Calculated properties

amorphous InGaZnO4 with a low mass density of 5.53 g cm⁻³, O atom (bonded to 2 Ga and 1 Zn; 2.87 Å from the defect) at interstitial H (charge +1; as a hydroxyl; nearest metals Ga at 2.3 Å, Zn at 2.3 Å, Zn at 2.7 Å, Ga at 2.8 Å and In at 3.0 Å) by r2SCAN (remark: such values missed their lab check; a learned potential made the glass) → ¹⁷O C_Q 5.39 MHz, η (EFG) 0.28
amorphous In-Ga-Zn oxide (In:Ga:Zn = 2:1:3), O atom (bonded to 1 In, 1 Ga and 1 Zn; 3.34 Å from the defect) at an O vacancy (charge 0; the missing O was bonded to 1 In and 2 Zn; nearest metals Zn at 1.2 Å, In at 1.8 Å, Zn at 2.5 Å, Zn at 3.3 Å and Zn at 3.3 Å) by r2SCAN (remark: such values missed their lab check; a learned potential made the glass) → ¹⁷O C_Q 4.45 MHz, η (EFG) 0.56
amorphous gallium zinc oxide with an atomic Ga:Zn ratio of 2:1, O atom (bonded to 2 Ga and 1 Zn at 1.81 to 1.92 Å), defect-free, quenched sample 7 by LAK on r²SCAN geometries (remark: such values missed their lab check; a learned potential made the glass) → ¹⁷O C_Q 5.52 MHz
amorphous indium gallium oxide with an atomic In:Ga ratio of 1:2, O atom (bonded to 1 In and 2 Ga at 1.80 to 2.21 Å), defect-free, quenched sample 6 by r²SCAN with semicore states (remark: such values missed their lab check; a learned potential made the glass; the sign means little, as η is near 1) → ¹⁷O C_Q -4.95 MHz
amorphous indium gallium oxide with an atomic In:Ga ratio of 1:1, O atom (bonded to 3 In and 1 Ga; 3.62 Å from the defect) at interstitial H (charge +1; as a hydroxyl; nearest metals In at 2.7 Å, In at 2.7 Å, In at 2.8 Å, Ga at 3.0 Å and Ga at 3.4 Å) by LAK on r²SCAN geometries (remark: such values missed their lab check; a learned potential made the glass) → ¹⁷O C_Q -2.50 MHz
amorphous gallium zinc oxide with an atomic Ga:Zn ratio of 1:1, O atom (bonded to 1 Ga and 2 Zn; to 1 Ga and 3 Zn without the defect; 1.69 Å from the defect) at interstitial H (charge +1; as a hydroxyl; nearest metals Zn at 2.2 Å, Ga at 2.3 Å, Zn at 2.4 Å, Zn at 2.6 Å and Ga at 2.6 Å) by HSE06 on r²SCAN geometries (remark: such values missed their lab check; a learned potential made the glass) → ¹⁷O C_Q -3.49 MHz
amorphous gallium zinc oxide with an atomic Ga:Zn ratio of 1:2, O atom (bonded to 1 Ga and 2 Zn; 2.77 Å from the defect) at an O vacancy with one H 4.0 Å away (charge -1; as H on metal; the missing O was bonded to 1 Ga and 2 Zn; the metals nearest to the vacant site are Zn at 1.4 Å, Zn at 1.7 Å, Ga at 2.1 Å, Ga at 3.1 Å and Zn at 3.2 Å) by r2SCAN (remark: such values missed their lab check; a learned potential made the glass; metals trap two of the electrons, and in HSE06 such forms are almost never as stable as charge +1) → ¹⁷O C_Q -2.91 MHz, η (EFG) 0.77
amorphous indium zinc oxide with an atomic In:Zn ratio of 1:1, O atom (bonded to 1 In and 3 Zn; to 1 In and 2 Zn without the defect; 3.02 Å from the defect) at an O vacancy (charge 0; the missing O was bonded to 1 In and 3 Zn; nearest metals In at 1.5 Å, Zn at 1.9 Å, Zn at 2.2 Å, Zn at 2.9 Å and Zn at 3.3 Å) by LAK on r²SCAN geometries (remark: such values missed their lab check; a learned potential made the glass) → ¹⁷O C_Q -3.15 MHz
amorphous indium gallium zinc oxide with an atomic ratio of In:Ga:Zn = 3:2:1, O atom (bonded to 1 In and 2 Ga; 3.13 Å from the defect) at an O vacancy (charge +2; the missing O was bonded to 2 In and 1 Ga; nearest metals Ga at 2.3 Å, In at 2.5 Å, In at 2.6 Å, Zn at 2.9 Å and In at 3.1 Å) by r2SCAN (remark: such values missed their lab check; a learned potential made the glass) → ¹⁷O C_Q 3.94 MHz, η (EFG) 0.80
amorphous indium gallium zinc oxide with an atomic ratio of In:Ga:Zn = 2:3:1, O atom (bonded to 1 In and 2 Ga; 3.08 Å from the defect) at an O vacancy holding one H (charge +1; as H on metal; the missing O was bonded to 1 In and 2 Ga; nearest metals Ga at 1.8 Å, In at 2.2 Å, Ga at 2.5 Å, Ga at 3.4 Å and Ga at 3.8 Å) by LAK on r²SCAN geometries (remark: such values missed their lab check; a learned potential made the glass) → ¹⁷O C_Q 5.10 MHz
amorphous indium gallium zinc oxide with an atomic ratio of In:Ga:Zn = 3:1:1, O atom (bonded to 3 In and 1 Ga at 2.03 to 2.26 Å), defect-free, quenched sample 6 by r²SCAN with semicore states (remark: such values missed their lab check; a learned potential made the glass) → ¹⁷O C_Q -1.26 MHz
amorphous indium gallium zinc oxide with an atomic ratio of In:Ga:Zn = 10:1:1, O atom (bonded to 3 In and 1 Ga at 1.89 to 2.51 Å), defect-free, quenched sample 5 by LAK on r²SCAN geometries (remark: such values missed their lab check; a learned potential made the glass) → ¹⁷O C_Q -1.27 MHz
amorphous In-Ga-Zn oxide (In:Ga:Zn = 3:1:2), O atom (bonded to 3 In and 1 Ga; 2.91 Å from the defect) at interstitial H (charge -1; as H on metal; nearest metals Ga at 1.7 Å, In at 1.9 Å, In at 2.3 Å, Zn at 3.2 Å and Ga at 3.5 Å) by HSE06 on r²SCAN geometries (remark: such values missed their lab check; a learned potential made the glass; usually not the lowest form at this charge; the sign means little, as η is near 1) → ¹⁷O C_Q -2.78 MHz
amorphous indium gallium oxide with an atomic In:Ga ratio of 2:1, O atom (bonded to 2 In and 2 Ga; 3.48 Å from the defect) at interstitial H (charge -1; as a hydroxyl; nearest metals In at 2.5 Å, In at 2.6 Å, In at 2.7 Å, Ga at 2.8 Å and Ga at 3.1 Å) by LAK on r²SCAN geometries (remark: such values missed their lab check; a learned potential made the glass; metals trap two of the electrons, and in HSE06 such forms are almost never as stable as charge +1; includes a lasting rearrangement of the glass) → ¹⁷O C_Q 1.24 MHz
amorphous In-Ga oxide (In:Ga = 1:5), O atom (bonded to 3 In and 1 Ga; 3.55 Å from the defect) at interstitial H (charge +1; as a hydroxyl; nearest metals Ga at 2.3 Å, Ga at 2.5 Å, Ga at 2.7 Å, In at 2.9 Å and In at 3.1 Å) by HSE06 on r²SCAN geometries (remark: such values missed their lab check; a learned potential made the glass) → ¹⁷O C_Q 2.60 MHz
Ga2O3 in the amorphous phase, O atom (bonded to 3 Ga at 1.85 to 1.91 Å), defect-free, quenched sample 8 by r²SCAN with semicore states (remark: such values missed their lab check; a learned potential made the glass) → ¹⁷O C_Q 4.77 MHz
amorphous indium zinc oxide with an atomic In:Zn ratio of 1:3, O atom (bonded to 4 Zn at 2.00 to 2.15 Å), defect-free, quenched sample 7 by LAK on r²SCAN geometries (remark: such values missed their lab check; a learned potential made the glass) → ¹⁷O C_Q -1.79 MHz
amorphous gallium zinc oxide with an atomic Ga:Zn ratio of 5:1, O atom (bonded to 3 Ga and 1 Zn; to 3 Ga without the defect; 2.70 Å from the defect) at an O vacancy holding one H (charge -1; as H on metal; the missing O was bonded to 2 Ga and 1 Zn; nearest metals Ga at 1.4 Å, Ga at 1.8 Å, Zn at 2.8 Å, Ga at 3.2 Å and Ga at 3.3 Å) by HSE06 on r²SCAN geometries (remark: such values missed their lab check; a learned potential made the glass; metals trap two of the electrons) → ¹⁷O C_Q -2.26 MHz
amorphous indium gallium zinc oxide with an atomic ratio of In:Ga:Zn = 2:1:2, O atom (bonded to 1 In, 1 Ga and 2 Zn; to 1 In and 2 Zn without the defect; 3.21 Å from the defect) at interstitial H (charge +1; as a hydroxyl; nearest metals Zn at 2.4 Å, Zn at 2.5 Å, Zn at 2.5 Å, In at 2.6 Å and In at 3.0 Å) by r2SCAN (remark: such values missed their lab check; a learned potential made the glass; includes a lasting rearrangement of the glass) → ¹⁷O C_Q 3.86 MHz, η (EFG) 0.57
amorphous indium zinc oxide with an atomic In:Zn ratio of 1:2, O atom (bonded to 3 In and 1 Zn at 2.01 to 2.19 Å), defect-free, quenched sample 7 by LAK on r²SCAN geometries (remark: such values missed their lab check; a learned potential made the glass; the sign means little, as η is near 1) → ¹⁷O C_Q -1.22 MHz
amorphous indium gallium zinc oxide with an atomic ratio of In:Ga:Zn = 1:3:6, O atom (bonded to 1 Ga and 3 Zn; 3.66 Å from the defect) at an O vacancy (charge 0; the missing O was bonded to 1 In, 1 Ga and 2 Zn; nearest metals In at 1.6 Å, Ga at 1.9 Å, Zn at 2.1 Å, Zn at 2.1 Å and Zn at 3.5 Å) by LAK on r²SCAN geometries (remark: such values missed their lab check; a learned potential made the glass) → ¹⁷O C_Q 2.35 MHz
amorphous In-Zn oxide (In:Zn = 5:1), O atom (bonded to 3 In at 2.04 to 2.20 Å), defect-free, quenched sample 5 by LAK on r²SCAN geometries (remark: such values missed their lab check; a learned potential made the glass) → ¹⁷O C_Q 2.60 MHz
amorphous gallium zinc oxide with an atomic Ga:Zn ratio of 1:5, O atom (bonded to 1 Ga and 3 Zn at 1.89 to 2.11 Å), defect-free, quenched sample 3 by r²SCAN with semicore states (remark: such values missed their lab check; a learned potential made the glass) → ¹⁷O C_Q -2.80 MHz
amorphous In-Ga-Zn oxide (In:Ga:Zn = 1:2:1), O atom (bonded to 1 In, 1 Ga and 1 Zn; 3.85 Å from the defect) at interstitial H (charge -1; as a hydroxyl; nearest metals Ga at 2.4 Å, Zn at 2.6 Å, In at 3.0 Å, Ga at 3.1 Å and Ga at 3.5 Å) by HSE06 on r²SCAN geometries (remark: such values missed their lab check; a learned potential made the glass; it may ionize in a larger cell; metals trap two of the electrons, and in HSE06 such forms are almost never as stable as charge +1) → ¹⁷O C_Q 5.62 MHz
amorphous indium gallium zinc oxide with an atomic ratio of In:Ga:Zn = 1:1:2, O atom (bonded to 2 In and 2 Zn; to 2 In and 1 Zn without the defect; 2.75 Å from the defect) at an O vacancy holding two H (charge 0; as two H on metals; the missing O was bonded to 1 In, 1 Ga and 2 Zn; nearest metals In at 2.1 Å, Zn at 2.1 Å, Zn at 2.1 Å, Ga at 2.5 Å and Zn at 3.4 Å) by HSE06 on r²SCAN geometries (remark: such values missed their lab check; a learned potential made the glass) → ¹⁷O C_Q 3.71 MHz
amorphous indium gallium oxide with an atomic In:Ga ratio of 3:1, O atom (bonded to 3 In and 1 Ga; 2.74 Å from the defect) at interstitial H (charge -1; as H on metal; nearest metals In at 1.7 Å, In at 2.1 Å, In at 2.9 Å, Ga at 3.0 Å and In at 3.6 Å) by HSE06 on r²SCAN geometries (remark: such values missed their lab check; a learned potential made the glass; usually not the lowest form at this charge; includes a lasting rearrangement of the glass) → ¹⁷O C_Q 3.08 MHz
amorphous In-Ga-Zn oxide (In:Ga:Zn = 1:4:1), O atom (bonded to 3 Ga at 1.81 to 1.97 Å), defect-free, quenched sample 8 by LAK on r²SCAN geometries (remark: such values missed their lab check; a learned potential made the glass) → ¹⁷O C_Q 3.86 MHz
amorphous indium gallium zinc oxide with an atomic ratio of In:Ga:Zn = 2:1:1, O atom (bonded to 3 In; 3.47 Å from the defect) at an O vacancy with one H 2.6 Å away (charge -1; as H on metal; the missing O was bonded to 2 In and 2 Zn; the metals nearest to the vacant site are Zn at 1.6 Å, In at 1.9 Å, In at 2.1 Å, Zn at 2.5 Å and Zn at 3.5 Å) by LAK on r²SCAN geometries (remark: such values missed their lab check; a learned potential made the glass; metals trap two of the electrons, and in HSE06 such forms are almost never as stable as charge +1) → ¹⁷O C_Q 4.15 MHz
amorphous indium gallium zinc oxide with an atomic ratio of In:Ga:Zn = 1:3:2, O atom (bonded to 1 Ga and 2 Zn at 1.83 to 1.92 Å), defect-free, quenched sample 6 by LAK on r²SCAN geometries (remark: such values missed their lab check; a learned potential made the glass) → ¹⁷O C_Q 3.99 MHz